Simulation summary

Mn3PtTe4 (space group #12), AFM stacking of FM (010) layers; DFT-LDA; magnetization M 0.00 μ_B/atom